DFT results

Within r²SCAN+D3(BJ), Ag<sub>2</sub>PbSiO<sub>4</sub> (space group I-4, #82) (remark: doubtful: it includes the strain energy of another functional's geometry) is found to have a ΔH<sub>f</sub> of -1.5 eV per atom. Within vdW-DF, K<sub>3</sub>SiH<sub>7</sub> (space group P4/mbm, #127) (remark: doubtful: it includes the strain energy of another functional's geometry) is found to have a ΔH<sub>f</sub> of -0.3 eV per atom. Within PET-OMAD-S (machine-learned potential), K<sub>4</sub>HgP<sub>2</sub> (space group R-3m, #166) is found to have a ΔH<sub>f</sub> of -0.4 eV per atom. Within DFT (PBEsol), Ta<sub>6</sub>W<sub>5</sub>Co (space group Immm, #71) is found to have a ΔH<sub>f</sub> of -0.1 eV per atom. Within hybrid DFT (HSE06), MgSc<sub>5</sub>Ni<sub>3</sub>Au<sub>3</sub> (space group Imm2, #44) (remark: doubtful: it includes the strain energy of another functional's geometry) is found to have a ΔH<sub>f</sub> of -0.6 eV per atom. Within DFT (PBEsol), GeTeF<sub>6</sub> (space group R-3, #148) (remark: doubtful) is found to have a ΔH<sub>f</sub> of -2.0 eV per atom. Within DFT (PBEsol), TiWRu<sub>2</sub>Si<sub>4</sub> (space group P2/m, #10) is found to have a ΔH<sub>f</sub> of -0.5 eV per atom. Within BLYP, ordered Sn<sub>0.4</sub>Si<sub>0.2</sub>Ge<sub>0.4</sub> (space group R3m, #160) (remark: doubtful: it includes the strain energy of another functional's geometry) is found to have a ΔH<sub>f</sub> of 0.2 eV per atom. Within DFT (PBEsol), KScBi<sub>2</sub>O<sub>6</sub> (space group R3, #146) (R3-ordered, unlike-pair fraction 38%) is found to have a ΔH<sub>f</sub> of -1.8 eV per atom. MnGa<sub>2</sub>Al<sub>6</sub> (space group P-62m, #189) was studied in hybrid DFT (HSE06), where its ΔH<sub>f</sub> equals 0.1 eV per atom. tetragonal Cd4SSeTe2 (space group No. 121) was studied in rVV10, where its ΔH<sub>f</sub> equals -0.5 eV per atom. BaSr<sub>2</sub>Ag<sub>3</sub>O<sub>6</sub> (space group C2/m, #12) was studied in SOGGA, where its ΔH<sub>f</sub> equals -1.5 eV per atom.